{"formula": "La3Ag3Zn8", "sg": "C2/m", "case": "neutral Zn-on-La antisite (site 1 of 2), 28-atom cell", "xc": "GGA-PBEsol", "N(E) within ~0.4 eV of EF [states/eV per atom]": 0.501}
{"formula": "La₈RuIrPt₂", "sg": "P2/m, no. 10", "xc": "SOGGA", "N(E) within ~0.4 eV of EF [states/eV per atom]": 0.992}
{"formula": "Zr₅C₂N₃", "sg": "I4/mmm, no. 139", "case": "neutral N vacancy defect (Vac(N)) (site 1 of 2), 50-atom host supercell", "xc": "GGA-PBEsol", "N(E) within ~0.4 eV of EF [states/eV per atom]": 0.265}
{"formula": "Y6GeP2Se3", "sg": "P-1", "case": "neutral Se vacancy (site 1 of 2), 36-atom cell", "xc": "LDA", "N(E) within ~0.4 eV of EF [states/eV per atom]": 0.328}